Calculated properties

crystal; system; functional; remark; result
reduced-density amorphous InGaZnO4 (ρ = 4.75 g cm⁻³); Zn atom (bonded to 4 O at 1.89 to 2.09 Å), defect-free, quenched sample 8; LAK on r2SCAN geometries; "such values missed their lab check; a learned potential made the glass"; C_Q (e²qQ/h) of ⁶⁷Zn 25.7 MHz
a-InGaZnO (In:Ga:Zn = 1:3:6); "Zn atom (with a share of the trapped electrons; neighbours O at 1.97, 1.98 and 2.02 Å; nearest metal Zn at 2.34 Å; 3.72 Å from the defect) at interstitial H (charge -1; as a hydroxyl; nearest metals Zn at 2.4 Å, Zn at 2.5 Å, Ga at 2.8 Å, Ga at 2.9 Å and Zn at 2.9 Å)"; HSE06 on r2SCAN geometries; "such values missed their lab check; a learned potential made the glass; it may ionize in a larger cell; metals trap two of the electrons, and in HSE06 such forms are almost never as stable as charge +1"; "C_Q (e²qQ/h) of ⁶⁷Zn 12.8 MHz; electric-field-gradient (EFG) asymmetry η 0.82"
a-InZnO (In:Zn = 1:3); "Zn atom (bonded to 4 O; 3.71 Å from the defect) at interstitial H (charge -1; as a hydroxyl; nearest metals Zn at 2.2 Å, Zn at 2.4 Å, Zn at 2.4 Å, Zn at 2.4 Å and Zn at 2.4 Å)"; LAK on r2SCAN geometries; "such values missed their lab check; a learned potential made the glass; it may ionize in a larger cell; metals trap two of the electrons, and in HSE06 such forms are almost never as stable as charge +1"; C_Q (e²qQ/h) of ⁶⁷Zn 14.1 MHz